Calculated properties

When the nearest metal to an H on metal at an O vacancy holding one H (charge -1; with two electrons trapped on metals) in non-crystalline In-Zn oxide of metal composition In:Zn = 1:3 is calculated with r2SCAN ΔSCF (remark: not checked against measurements; a learned potential made the glass; without the cell's charged background, about 0.2 eV higher per unit of positive charge; most sites may ionize in a larger cell; some sites include a lasting rearrangement of the glass; most sites are probably less stable than at charge +1), the ΔE_B(Zn 2p) relative to the Zn average in the defect-free film (mean of 8 sites where the atom is Zn) is 0.11 eV, the ΔE_B(Zn 2p) relative to the Zn average in the defect-free film (minimum of 8 Zn sites) is -0.25 eV and the ΔBE(Zn 2p) relative to the Zn mean in the defect-free film (max of 8 Zn sites) is 0.62 eV.